Simulation summary

1. interstitial H at the (100) twin boundary in monoclinic HfO2, q = +1, areal solute density of 1 per 1.10 nm²: DD-PBE0 (remark: not checked against measurements; no finite-size charge correction) segregation energy of the most favorable segregation site, with respect to an interstitial site in bulk HfO2 (negative for binding) -0.03 eV